Computed values

## Ba2CoH5 (I4mm)
DFT-HSE06 results
theoretical smallest direct gap: 0.41 eV

## SnHgF<sub>6</sub> (R-3, rhombohedral)
DFT-HSE06 results
theoretical smallest direct gap: 4.51 eV

## K<sub>2</sub>Ba(OH)<sub>2</sub>S·6H<sub>2</sub>O (P4mm, tetragonal)
r²SCAN+rVV10 results
theoretical smallest direct gap: 3.97 eV

## InK<sub>3</sub>P<sub>2</sub> (Ibam, orthorhombic)
DFT-HSE06 results
theoretical smallest direct gap: 1.57 eV

## HgLi<sub>2</sub>GeO<sub>4</sub> (I-42m, tetragonal)
r²SCANh results
theoretical smallest direct gap: 2.85 eV
mass density: 6.26 g cm⁻³
energy relative to the most stable decomposition products: 20 meV atom⁻¹

## TiLuCsO<sub>4</sub> (P4/nmm, tetragonal)
DFT-HSE06 results
theoretical smallest direct gap: 3.60 eV
mass density: 6.31 g cm⁻³
energy relative to the most stable decomposition products: 70 meV atom⁻¹

## Co<sub>2</sub>RbF<sub>6</sub> (P4<sub>2</sub>/mmc, tetragonal)
r²SCAN+U results
theoretical smallest direct gap: 2.03 eV

## K<sub>4</sub>SO<sub>4</sub>Te (P3m1, trigonal)
DFT-HSE06 results
theoretical smallest direct gap: 3.95 eV

## CdTa2O6 (Aea2)
DFT-r2SCAN results
theoretical smallest direct gap: 4.68 eV

## KAuF4 (I4/mcm)
DFT-r2SCAN results
theoretical smallest direct gap: 2.94 eV

## SnP<sub>2</sub>S<sub>6</sub> (C2, monoclinic)
HSE06+D3 results
theoretical smallest direct gap: 2.23 eV
mass density: 3.18 g cm⁻³
energy relative to the most stable decomposition products: -43 meV atom⁻¹

## HfSrSiO<sub>5</sub> (C2/c, monoclinic)
DFT-HSE06 results
theoretical smallest direct gap: 6.52 eV